Simulation summary

r2SCAN meta-GGA predicts that Ba4SrBi3O12 [Im-3m] has a shear modulus G of 60 GPa and a Young's modulus of 152 GPa. r2SCAN meta-GGA gives the Ti₆BN₃(103̄) surface [No. 11] a surface energy γ of 2.3 J/m2. r2SCAN+rVV10 gives Zr₃C₂ [No. 166] a net spin moment of 0.0 Bohr magnetons per atom. r2SCAN+rVV10 predicts that the InNaSi₂O₆ pyroxene(111̄) surface has a surface energy γ of 1.1 J/m2.